{"compound": "TiSiC2", "space_group": "R3m", "system": "R3m order with 12% unlike pairs", "method": "PBEsol", "total energy minus that of the R3m configuration in which 25% of pairs are unlike [meV/atom]": -20.28}